Simulation summary

We ran r2SCAN on r2SCAN+rVV10 geometries on reacted NH (turned into H2NO (with OH from the slab, on Si)) on hydroxylated α-quartz SiO2(0001) (9.7 geminal OH/nm²) (θ = 0.70 nm⁻²) (remark: other products may be lower) and found that its change in the vacuum energy level from the adsorbate-free to the adsorbate-covered surface is -0.20 eV.